Simulation summary

[PBE+D3(BJ)] Hf3ZrS8 (C2/m), neutral S vacancy (site 3 of 4), 24-atom cell (remark: doubtful: the moment doesn't fit the electron count, so bands are partly filled on this k-mesh): net magnetic moment of the simulation cell (spin only) = 1.447 μB, highest spin moment of any atom = 0.216 μB
[r2SCAN] Al2Se3 (R3), Sb substituting for Se (site 2 of 4), 1 in 24: net magnetic moment of the simulation cell (spin only) = 0.999 μB, highest spin moment of any atom = 0.075 μB